- HfZr3S3Se5 in Cm, Bi substituting for Zr (next to 2 S and 4 Se), 1 in 6: r2SCAN+D3(BJ) (remark: doubtful) total spin magnetic moment of the cell 0.258 μB, largest on-site spin moment 0.031 μB
- rhombohedral GST-124 in R3m, Ti replacing Ge, 1 in every 7 substituted: rVV10 (remark: doubtful: the moment doesn't fit the electron count, so bands are partly filled on this k-mesh) total spin magnetic moment of the cell 1.536 μB, largest on-site spin moment 0.943 μB
- hexagonal Bi2O9Si3 in P6_3/m, Fe replacing Si, 1 in every 6 substituted: vdW-DF2 total spin magnetic moment of the cell 3.999 μB, largest on-site spin moment 2.992 μB
- orthorhombic CdTe3Zn2 in Cmc2_1, Bi replacing Te (next to 1 Cd and 3 Zn), 1 in every 18 substituted: DD-RSH-CAM (remark: doubtful) total spin magnetic moment of the cell 1 μB
- trigonal AlGaIn6N8 in P3m1, neutral interstitial N, supercell of 32 atoms: r²SCAN total spin magnetic moment of the cell 1.06 μB, largest on-site spin moment 0.447 μB
- hexagonal Fe3GaSn2 in P6/mmm, neutral vacant Sn site, supercell of 36 atoms: r²SCAN total spin magnetic moment of the cell 0.000 μB, largest on-site spin moment 2.531 μB
- orthorhombic LaMg2N4Nb in Pmn2_1, Pr replacing La, 1 in every 4 substituted: GGA-PBEsol total spin magnetic moment of the cell 2 μB, largest on-site spin moment 1.825 μB
- orthorhombic Ca2Ga2O5 in Ima2, Ge replacing O (4-fold site), 1 in every 20 substituted: AM05 total spin magnetic moment of the cell 2 μB, largest on-site spin moment 0.675 μB
- ilmenite-type magnesium metagermanate, Co replacing Mg, doped with 25% cobalt: PBEsol+U total spin magnetic moment of the cell 3 μB, largest on-site spin moment 2.721 μB
- kutnohorite C2CaMnO6, Bi replacing Mn, 1 in every 4 substituted: BEEF-vdW total spin magnetic moment of the cell 16 μB, largest on-site spin moment 4.550 μB
- cubic F6HfTi in Fm-3m, S replacing F, 1 in every 24 substituted: HSE total spin magnetic moment of the cell 7 μB, largest on-site spin moment 1.688 μB
- tetragonal AgAuCl6Fr2 in I4/mmm, neutral vacant Cl site (next to 1 Ag), supercell of 30 atoms: BEEF-vdW (remark: doubtful) total spin magnetic moment of the cell 0.101 μB, largest on-site spin moment 0.038 μB
- hexagonal chromium disilicide, Cl replacing Si, 1 in every 18 substituted: r2SCAN+rVV10 total spin magnetic moment of the cell 0.999 μB, largest on-site spin moment 0.985 μB
- Li2TiO3 in C2/c, neutral Li-on-Ti antisite, 36-atom cell: r²SCAN total spin magnetic moment of the cell 3 μB, largest on-site spin moment 0.558 μB
- B20 ruthenium monosilicide, Ir replacing Ru, doped with 25% iridium: WC (remark: doubtful) total spin magnetic moment of the cell 0.417 μB, largest on-site spin moment 0.111 μB
- H2S2SeTh2, Bi replacing Se in a sheet, 1 in every 4 substituted: rMS-RPBEl total spin magnetic moment of the cell 1 μB, largest on-site spin moment 0.283 μB
- monoclinic Bi3SbSe3Te3 in Cm, neutral interstitial F atom, supercell of 30 atoms: r2SCAN+D3(BJ) (remark: doubtful: the moment doesn't fit the electron count, so bands are partly filled on this k-mesh) total spin magnetic moment of the cell 0.556 μB, largest on-site spin moment 0.084 μB
- orthorhombic As4K7Nb in Pmn2_1, neutral vacant K site (9-fold site), supercell of 24 atoms: r2SCAN+D3(BJ) total spin magnetic moment of the cell 1 μB, largest on-site spin moment 0.186 μB
- hexagonal magnesium boronitride in P6_3/mmc, Pt replacing B, 1 in every 6 substituted: DD-RSH-CAM total spin magnetic moment of the cell 1 μB, largest on-site spin moment 0.360 μB
- Sr2CoReO6 in P21/c, neutral Re vacancy, 40-atom cell: WC (remark: not the ground state) total spin magnetic moment of the cell 11.07 μB, largest on-site spin moment 2.640 μB
- trigonal Ba3Bi2Na3P in P31m, neutral vacant Bi site, supercell of 27 atoms: r²SCAN (remark: doubtful: the moment doesn't fit the electron count, so bands are partly filled on this k-mesh) total spin magnetic moment of the cell 0.750 μB, largest on-site spin moment 0.045 μB
- orthorhombic AsIrTe in Pmn2_1, neutral vacant As site, supercell of 24 atoms: r²SCAN (remark: doubtful) total spin magnetic moment of the cell 0.185 μB, largest on-site spin moment 0.051 μB
- cubic calcium difluoride in Fm-3m, W replacing Ca, 1 in every 8 substituted: LDA total spin magnetic moment of the cell 4.001 μB, largest on-site spin moment 2.982 μB
- monoclinic FeI4Rb2 in P2_1, neutral vacant Rb site (7-fold site), supercell of 28 atoms: HSE total spin magnetic moment of the cell 17 μB, largest on-site spin moment 3.868 μB
- OsHCl6 in C2/m, Mn substituting for Os, 1 in 4: rVV10 total spin magnetic moment of the cell 0.974 μB, largest on-site spin moment 2.570 μB
- 2H-MoSe2 in P63/mmc, V substituting for Mo, 12.5% V: mBEEF (remark: doubtful: the moment doesn't fit the electron count, so bands are partly filled on this k-mesh) total spin magnetic moment of the cell 0.812 μB, largest on-site spin moment 0.710 μB
- orthorhombic Br4FeNa2 in Cmmm, Cl replacing Br (4-fold site), 1 in every 16 substituted: SCAN+rVV10 total spin magnetic moment of the cell 16 μB, largest on-site spin moment 3.604 μB
- orthorhombic AsP2Rb2 in Fmmm, Pb replacing As, 1 in every 6 substituted: r²SCAN (remark: doubtful: the moment doesn't fit the electron count, so bands are partly filled on this k-mesh) total spin magnetic moment of the cell 0.703 μB, largest on-site spin moment 0.109 μB
- monoclinic Ba2HfS4 in P2_1/m, As replacing S (site 1 of 3), 1 in every 16 substituted: TM total spin magnetic moment of the cell 1 μB, largest on-site spin moment 0.321 μB
- orthorhombic Br4HgNa2 in Cmmm, neutral antisite Hg on the Na sublattice, supercell of 28 atoms: LDA (remark: doubtful) total spin magnetic moment of the cell 0.313 μB, largest on-site spin moment 0.179 μB
- scheelite zirconium orthogermanate, Fe replacing Ge, 1 in every 8 substituted: rev-vdW-DF2 total spin magnetic moment of the cell 4.001 μB, largest on-site spin moment 3.038 μB
- trigonal CoO6RuSr in P312, neutral vacant O site, supercell of 27 atoms: GGA-PBEsol (remark: doubtful) total spin magnetic moment of the cell 2.999 μB, largest on-site spin moment 0.841 μB